[PET-OMat-S (machine-learned potential)] AlB3N3As [Cm]: E_f = -0.52 eV/atom
[PET-MAD-S 1.6 (machine-learned potential)] In4AlN4Sb [R3m, No. 160]: min. optical phonon freq. at Γ (imag. as negative) = 22.81 cm⁻¹